Calculated properties

NH adspecies on the Si-terminated (011) surface of PtSi (cell axes b < a < c) by optB88-vdW//rev-vdW-DF2 (remark: the same calculation in rev-vdW-DF2 missed its lab check; the surface itself rearranges) -> formation energy with NH3(g) and H2(g) as reference states 0.13 eV
CH3CH2CH2CH2 adsorbed on Si-terminated hexagonal MoSi2(10-11) by RPBE//rev-vdW-DF2 (remark: the same calculation in rev-vdW-DF2 missed its lab check) -> formation energy with CH4(g) and H2(g) as reference states 2.88 eV
CCHCHC(C)C(ads) on Ru(10-15) by rev-vdW-DF2 (remark: this method missed its lab check) -> formation energy with CH4(g) and H2(g) as reference states 6.21 eV
N on O's site in amorphous Ga-Zn oxide (Ga:Zn = 1:5), at an O site originally bonded to Ga at 1.80 Å, Ga at 1.82 Å, Zn at 1.96 Å, Fermi level at the conduction band minimum, against ½N2 and ½O2 by HSE06 hybrid DFT (remark: a learned potential made the glass; not checked against measurements, and a related check on crystals missed; a single hole may be bound too weakly; one site in one model) -> formation energy at charge 0 4.61 eV
single O2 molecule in an interstitial position in amorphous InGaZnO4 cooled from the melt at 270 K/ps, E_F = E_CBM, with respect to O2(g), site bordering a void, geometry at charge 0: spin-triplet O2, both O atoms without metal bonds by r2SCAN meta-GGA (remark: a learned potential made the glass; not checked against measurements, and a related check on crystals missed; without dispersion; one site in one model) -> formation energy at charge 0 0.45 eV, formation energy at charge -1 -0.29 eV, formation energy at charge -2 -0.48 eV
RhF on B-precovered Rh(111) (23.8 B/nm²), 1.01 nm² of surface per periodic cell by optB88-vdW//rev-vdW-DF2 (remark: the same calculation in rev-vdW-DF2 missed its lab check on clean surfaces; the surface itself rearranges; a bond is so stretched that an adsorbate may be little more than its pieces; the layer rearranges into a lower form than its reference; the layer has a lower arrangement that the search missed) -> ΔE_f (vs. Rh(s), HF(g), H2(g)) -1.00 eV, change in adsorbate binding energy from the clean surface (positive = weakened, negative = strengthened) -1.92 eV
AlF2(ads) on Mo(111) by optB88-vdW//rev-vdW-DF2 (remark: the same calculation in rev-vdW-DF2 missed its lab check) -> ΔE_f (vs. Al(s), HF(g), H2(g)) -5.11 eV
oxygen interstitial (O_i) in a-In-Ga-Zn-O with In:Ga:Zn = 2:1:3, at a site where it rests at charge 0 as a peroxide ion, with O bonded to In at 2.09 Å, In at 2.19 Å, and O bonded to In at 2.20 Å, Zn at 2.24 Å, Fermi level at the conduction band minimum, against ½O2 by HSE06 hybrid DFT (remark: a learned potential made the glass; not checked against measurements, and a related check on crystals missed; a single hole may be bound too weakly; one site in one model) -> formation energy at charge -1 0.21 eV
H interstitial near the amorphous Al2O3/amorphous InGaZnO4 interface, d = 0.1 Å from interface 2 into a-Al2O3, bonding: 1 O (q = +1), 1 Ga (q = -1), E_F = VBM of a-InGaZnO4, reference: molecular H2 by HISS (remark: one site in one model; its depth differs with its charge; not checked against measurements) -> formation energy of the defect with charge q = +1 -4.10 eV
substitutional nitrogen impurity (N_O) in an amorphous oxide of In and Zn in the atomic ratio 2:1, Fermi level at the conduction band edge, reference states ½N2 and ½O2, oxygen site with original nearest neighbors Zn (1.90 Å) and In (2.05, 2.08 Å) by r2SCAN meta-GGA (remark: a learned potential made the glass; not checked against measurements, and a related check on crystals missed; one site in one model; includes a lasting rearrangement of the glass) -> formation energy at charge -1 3.97 eV
Ti(N(CH3)2)Cp adsorbed on Si/Ti-terminated C54-TiSi2(131) (axes a < b < c) by optB88-vdW//rev-vdW-DF2 (remark: the same calculation in rev-vdW-DF2 missed its lab check) -> formation energy w.r.t. Ti(s) + CH4(g) + NH3(g) + H2(g) 3.08 eV
CCHCHCHC on (010)-oriented NiSi with a mixed Ni/Si terminating layer (crystal axes chosen so that b < a < c) by RPBE//rev-vdW-DF2 (remark: the same calculation in rev-vdW-DF2 missed its lab check; the surface itself rearranges) -> formation energy with CH4(g) and H2(g) as reference states 7.47 eV
Cl_i in a-In-Zn-O (In:Zn = 1:2), at a site where it rests at charge -1 as a chloride ion, with Cl bonded to Zn at 2.60 Å, In at 2.64 Å, Zn at 2.69 Å, Zn at 2.77 Å, Fermi level at the conduction band minimum, against ½Cl2 by HSE06 hybrid DFT (remark: a learned potential made the glass; not checked against measurements; one site in one model) -> formation energy at charge -1 -0.57 eV
Cl on O's site in amorphous In-Ga-Zn oxide (In:Ga:Zn = 4:1:1), at an O site originally bonded to In at 2.12 Å, In at 2.15 Å, In at 2.17 Å, In at 2.20 Å, Fermi level at the conduction band minimum, against ½Cl2 and ½O2 by HSE06 hybrid DFT (remark: a learned potential made the glass; not checked against measurements; one site in one model) -> formation energy at charge +1 2.00 eV
CH2CHCH2 on Al-terminated θ-CuAl2(001) by rev-vdW-DF2 (remark: this method missed its lab check) -> formation energy with CH4(g) and H2(g) as reference states 2.07 eV
near-interfacial V_O in an amorphous HfO2/In2O3 bilayer, both layers amorphous, 5.3 Å into the a-In2O3 layer from interface 2, bonded to 4 In, E_F at E_V(a-In2O3), reference: O2 molecules by HISS (remark: one site in one model; the defect moves or rebonds away from this site; not converged with the cell's size; a lower structure may be missing; not checked against measurements) -> formation energy of the defect with charge q = +2 -3.97 eV
one N atom replacing one O atom in amorphous In-Ga-Zn oxide (In:Ga:Zn atomic ratio 1:1:4), O site initially coordinated by four Zn (1.99, 2.03, 2.04, 2.09 Å), Fermi level at the CBM, chemical potentials from ½N2 and ½O2 by HSE06 hybrid DFT (remark: a learned potential made the glass; not checked against measurements, and a related check on crystals missed; one site in one model) -> formation energy at charge +1 5.58 eV, formation energy at charge -1 3.58 eV
Mo(NH)F5 adsorbed on Mo/N-terminated β-Mo2N(001) by r2SCAN+rVV10//rev-vdW-DF2 (remark: the same calculation in rev-vdW-DF2 missed its lab check; may include the slab's own magnetism) -> formation energy w.r.t. Mo(s) + HF(g) + NH3(g) + H2(g) -5.89 eV
cyclo-CH2CH2CHCHCH_ads at the Al/Co-terminated CoAl(110) surface by RPBE//rev-vdW-DF2 (remark: the same calculation in rev-vdW-DF2 missed its lab check) -> formation energy with CH4(g) and H2(g) as reference states 5.73 eV
NbCl2 adsorbed on Si-terminated NbSi2(10-12) by optB88-vdW//rev-vdW-DF2 (remark: the same calculation in rev-vdW-DF2 missed its lab check; the surface itself rearranges) -> ΔE_f (vs. Nb(s), HCl(g), H2(g)) -3.33 eV
Al adatom on fcc Al(110), ideal bulk-truncated surface by RPBE (remark: not checked against measurements; this ideal face wouldn't be stable in equilibrium) -> formation energy relative to the bulk 0.00 eV
CCHCHCHC adsorbed on Si-terminated ZrSi2(021) (axes c < a < b) by RPBE//rev-vdW-DF2 (remark: the same calculation in rev-vdW-DF2 missed its lab check) -> formation energy with CH4(g) and H2(g) as reference states 7.51 eV
oxygen interstitial (O_i) in a-In-Ga-Zn-O with In:Ga:Zn = 3:2:1, at a site where it rests at charge 0 as a peroxide ion, with O bonded to Zn at 2.10 Å, In at 2.13 Å, In at 2.37 Å, and O bonded to Ga at 2.08 Å, In at 2.27 Å, In at 2.58 Å, Fermi level at the conduction band minimum, against ½O2 by HSE06 (relaxed in HSE06) (remark: a learned potential made the glass; not checked against measurements, and a related check on crystals missed; one site in one model) -> formation energy at charge 0 1.01 eV, formation energy at charge -1 0.80 eV, formation energy at charge -2 -0.51 eV
CHCCHCHCHC adsorbed on Ru/Si-terminated CsCl-type RuSi(110) by optB88-vdW//rev-vdW-DF2 (remark: the same calculation in rev-vdW-DF2 missed its lab check) -> formation energy with CH4(g) and H2(g) as reference states 7.52 eV